Within DFT-HSE06, a 2D form of platinum disulphide (PtS2) (#164) (2 layers) is found to have a calculated smallest direct gap of 1.924 eV.

Within DFT-PBEsol, the Va(P)^{0} defect (site 3 of 6) in ordered Al0.625In0.125Ga0.25P0.75As0.25 (#1) (32-atom cell, from the pure elements) is found to have a formation energy of 3.77 eV.

the ordered TiSi0.5Ge0.5 (11-20) surface (#187) (7.0 Å film) was studied in DFT (LDA), where its work function equals 3.70 eV.

A film with its surfaces parallel to the (10-10) planes of gallium monoarsenide (GaAs) (about 10 Å thick, with P for the outermost As) was studied in DFT (LDA), where its calculated smallest direct gap equals 1.111 eV.

Within PBE0@PBE, a film with its surfaces parallel to the (0001) planes of aluminum(III) oxide (Al2O3) (about 9 Å thick, with Ga for the outermost Al) is found to have an ionization energy of 8.10 eV.

Within DFT-r2SCAN, a film with its surfaces parallel to the (111) planes of RuGe2 (about 14 Å thick) is found to have a work function of 4.72 eV.

the Al4TaTi (100) surface (#10) (6.0 Å film) was studied in DFT (LDA), where its surface energy equals 2.00 J/m².

A (001) film of SnO2 (about 8 Å thick) was studied in DFT-r2SCAN, where its ionization energy equals 6.72 eV.

VWS3Se (#156) was studied in PBE+D3(BJ), where its density of states within about 0.4 eV of the Fermi level equals 0.275 states/eV per atom, its spin polarisation near the Fermi level equals -15.41 % and its largest spin moment on one atom equals 0.651 μB.

Within DFT-HSE06, the As(O) defect in a sheet of magnesium titanium trioxide (MgTiO3) (1 in 18) (remark: doubtful) is found to have an electron affinity of 2.60 eV.

Within DFT-r2SCAN, the Va(W)^{0} defect (next to 2 Mo and 6 W) in ordered W0.5Mo0.5 (#12) (24-atom cell) is found to have a density of states within about 0.4 eV of the Fermi level of 0.539 states/eV per atom.

The O(i)^{0} defect in InCu2ScO4 (#10) (32-atom cell) was studied in DFT-PBE, where its net spin moment of the cell equals 2 μB and its largest spin moment on one atom equals 0.409 μB.

Within DFT-PBEsol, the Pb(Au) defect in digold sulfide (Au2S) (#224) (1 in 16) (remark: doubtful: the cells may differ in a second way, such as a distortion that only some of them made, so their differences needn't come from the stated change) is found to have a lattice constant a of 5.314 Å, a mean distance from the doped site to its 2 nearest neighbours of 2.857 Å and a change in volume per atom of -0.266 %.

Within DFT-PBEsol, titanium(II) selenide (TiSe) (#62) (remark: doubtful: the cells may differ in a second way, such as a distortion that only some of them made, so their differences needn't come from the stated change) is found to have a mean distance to the nearest neighbour of 2.513 Å and a shortest distance between two atoms of 2.513 Å.

the B1 tantalum(IV) carbide (110) surface (6.3 Å film) was studied in vdW-DF-C09 (remark: doubtful: it includes the strain energy of another functional's geometry), where its surface energy equals 3.96 J/m². When TaC (phase not stated) is measured, the mean surface energy is 1.29 J/m² (1373 K).

Within PET-OMAD-S (machine-learned potential), AlGaInSb3 (#44) is found to have a volume of 30.7 Å³ per atom.

The P(S) defect in ordered PbS0.25Se0.5Te0.25 (#47) (1 in 4) was studied in DFT-r2SCAN, where its lattice constant a equals 4.367 Å, its lattice constant b equals 6.231 Å, its lattice constant c equals 8.797 Å, its mean distance from the doped site to its 6 nearest neighbours equals 2.945 Å and its change in volume per atom equals -0.684 %.

Within DFT-PBE, La2YLuO6 (Pm) is found to have a lattice constant a of 5.960 Å, a lattice constant b of 3.784 Å and a lattice constant c of 6.652 Å.

The Va(In)^{0} defect (site 1 of 2) in Ga2InN3 (#156) (36-atom cell) was studied in DFT-PBE (remark: doubtful: the moment doesn't fit the electron count, so bands are partly filled on this k-mesh), where its net spin moment of the cell equals 2.749 μB and its largest spin moment on one atom equals 0.547 μB.

Within PBE+D3, the LiAg2Cl2Br (11-20) surface (#156) (5.8 Å film) (remark: doubtful: it includes the strain energy of another functional's geometry) is found to have a surface energy of 0.51 J/m².

Os2HfMgC4 (#99) was studied in DFT-PBE, where its density of states within about 0.4 eV of the Fermi level equals 0.475 states/eV per atom.

Within r2SCAN+D4, the Va(In)^{0} defect (site 1 of 2) in GaIn2Sb3 (#156) (24-atom cell) is found to have a density of states within about 0.4 eV of the Fermi level of 0.360 states/eV per atom.

Within PBE+D3(BJ), a 2D form of ScCuAsCl (#160) (2 layers) (remark: doubtful) is found to have a work function of 3.69 eV.

Within optB88-vdW, ZnCdO2 (P4/mmm) is found to have a shear modulus (Hill average) of 60.09 GPa, a Young's modulus (Hill average) of 159.7 GPa, an energy of mixing from CdO and ZnO in the Fm-3m structure of 108.2 meV/atom, a Poisson's ratio (Hill average) of 0.329, a longitudinal speed of sound in a polycrystal of 5.662 km/s and a transverse speed of sound in a polycrystal of 2.858 km/s.

The (010) face of ditantalum pentoxide (Ta2O5) (#65) (13.0 Å film) was studied in DFT-PBE, where its ionization energy equals 5.55 eV.

Ge substituting for C in TiMo3C2N2 (P-3m1) (1 in 8) was studied in DFT-r2SCAN, where its density of states within about 0.4 eV of the Fermi level equals 0.348 states/eV per atom.

Within DFT-PBE, the (001) surface of HfGe2 (Cmcm) (7.4 Å film) is found to have a work function of 4.01 eV.

Within PET-OMat-S (machine-learned potential), the (110) surface of Fe2Ni (I4/mmm) (8.6 Å film) is found to have a surface energy of 2.48 J/m².

The Va(As)^{0} defect (site 3 of 3) in ordered In0.5Ga0.5P0.5As0.5 (#1) (24-atom cell) was studied in DFT-PBEsol (remark: doubtful), where its net spin moment of the cell equals 0.186 μB and its largest spin moment on one atom equals 0.029 μB.

Within DFT-PBE, NbTl3Se4 (#217) is found to have a calculated band gap of 2.11 eV.

Within r2SCAN+D3(BJ), a sheet of alpha-PtO2 (P-3m1) (2 layers) is found to have an electron effective mass of 1.08 electron masses.

Within MACE-MPA-0 (machine-learned potential), vanadium substituting for Ta in TaSi3C4 (#156) (1 in 4) is found to have a substitution energy of -0.49 eV.